DFT results

[HSE06] YLuSi2O7 (space group C2, #5): energy of mixing from Y2Si2O7 and Lu2Si2O7 in the C2/m structure = -0.216 meV/atom